Computed values

- orthorhombic ordered WSi$_{1.5}$Ge$_{0.5}$ [No. 38], (010)-oriented surface, 4.6 Å thin film: PBEsol vacuum work function 4.68 eV
- rhombohedral GaRhSr$_{2}$ [No. 160], (11-20)-oriented surface, 8.6 Å thin film: PBEsol vacuum work function 2.93 eV